Computed values

Crystal; Symmetry; Case; Functional; Remark; Result; measured
AlB2; P6/mmm; -1.2% uniaxial strain along [11-20]; r2SCAN meta-GGA; -; "c-axis lattice parameter 3.261 angstrom; D_calc 3.221 g cm⁻³; nearest-neighbor distance averaged over all atoms 1.932 angstrom; shortest B–neighbor distance in the first coordination shell 1.715 angstrom; longest B bond length in the first coordination shell 1.730 angstrom; average transverse strain 0.077 %"; "unstrained AlB2 (AlB2 type, P6/mmm): a = 3.006, c = 3.247 Å; unstrained AlB2 (hexagonal, P6/mmm): density 3.19 g/cm³ (X-ray)"
rhombohedral ScIn2AlN4; R-3m; +3.6% isotropic strain within the (0001) plane; DFT (PBEsol); -; average volume per atom 11.8 A^3/atom; -
trigonal ScAuS2; P3m1; -; r2SCAN meta-GGA; -; electron effective mass m* 0.84 m_0; -
monoclinic Sc4InAlN6; C2/m; -; PET-OMat-S (machine-learned potential); -; bulk modulus B 193 GPa; -
Ag2GaAlSe4; I-42m; -; r2SCAN meta-GGA; -; average volume per atom 24.7 A^3/atom; -
orthorhombic Mn2FeGe3; Cmmm; -; HSE06 hybrid DFT; -; "density of states N(E) averaged over approximately EF ± 0.4 eV 0.317 states/eV per atom; spin polarization near the Fermi level 1.19 %; highest spin moment of any atom 3.917 μ_B"; -
hexagonal Ti4B2PSe; P-6m2; -; DFT (PBEsol); -; average volume per atom 13.5 A^3/atom; -
tetragonal LaPtGe2Si; I4mm; -; DFT (PBEsol); -; bulk modulus B 114 GPa; -
orthorhombic Ta6VCr2Co3; Immm; -; r2SCAN meta-GGA; doubtful; wavenumber of the lowest-lying optical phonon at the Brillouin zone centre (negative if imaginary) 96.77 1/cm; -
monoclinic Pb2Sn2SeS2Te; Cm; -; HISS; -; theoretical band gap Eg 0.75 eV; -
trigonal Li3CeBi2; P-3m1; +1.5% isotropic strain within the (10-10) plane; HSE06 hybrid DFT; -; "highest spin moment of any atom 0.995 μ_B; energy relative to the unstrained structure 1.880 meV/atom; average in-plane stress (σxx + σyy)/2 (tensile > 0) 1.282 GPa"; -
rhombohedral SrBi2HfO6; R3; 3 GPa; DFT (PBEsol); without LO-TO splitting; highest phonon wavenumber at q = 0 (without LO–TO splitting) 629 1/cm; -